First-principles data

Within HSE06, PtSiS (P2_13, cubic) is found to have a theoretical energy band gap of 1.9 eV.

NiMnAc2O6 (I4/m, tetragonal) was studied in r2SCAN+U, where its net magnetization equals 0.5 μB per atom.